First-principles data

Formula	Symmetry	Theory	Remark	E_f [eV atom⁻¹]	measured
BC2N	P2221	PBEsol	-	-0.3	-
Co4Cu3Al7	P3m1	PBE	-	-0.1	-
LiHgB2C2	P-3m1	PBE	-	0.0	-
SnGe2SiO8	Pmmm	LDA	doubtful: it includes the strain energy of another functional's geometry	-2.3	-
Nb3MoCN3	Pmm2	optB88-vdW	doubtful: it includes the strain energy of another functional's geometry	-0.9	-
Pb2ZrHfO6	R3m	MACE-MPA-0 (machine-learned potential)	-	-2.7	-
La2PdAuSi4	Amm2	PBEsol	-	-0.6	-
Zn4Te3Se	Pm-3m	PBEsol	-	-0.2	-
HfTi2TaSi8	Pm	rVV10	doubtful: it includes the strain energy of another functional's geometry	-0.4	-
CdPbO2	P4mm	SCAN	doubtful: it includes the strain energy of another functional's geometry	-1.0	-
InGa3Se3S	P3m1	r2SCAN+D3(BJ)	-	-0.7	-
TaWRe2P4	Amm2	revTPSS	doubtful: it includes the strain energy of another functional's geometry	-0.4	-
HgZnSeTe	R3m	SevenNet-l3i5+D3(BJ) (machine-learned potential)	-	-0.3	-
Ag2FBr	P4/nmm	PBE	-	-0.7	-
PbSiC2	P-6m2	LDA	-	1.6	-
Zn10SSe8Te	Cm	PBE	doubtful: it includes the strain energy of another functional's geometry	-0.7	-
rutile HfO2	-	PBEsol	-	-3.5	HfO2 (monoclinic, P21/c): formation enthalpy = -1144.7 kJ/mol, or -3.9547 eV/atom (298 K)
RuRh2Ni	P3m1	PBE	doubtful: it includes the strain energy of another functional's geometry	0.1	-
ZrNbSi2	Pmmm	PBE	doubtful: it includes the strain energy of another functional's geometry	-0.4	-
Pb7Bi2VO12	C2	PBE+U	-	-1.5	-
WCrO6	P4/mmm	SCAN	doubtful: it includes the strain energy of another functional's geometry	-1.7	-
K2Ti2MnO7	P21212	PBE+U	-	-2.7	-
K3LaCl6	Fm-3m	SevenNet-0 (machine-learned potential)	-	-2.2	-
RhCo4	R-3m	PBEsol	-	0.1	-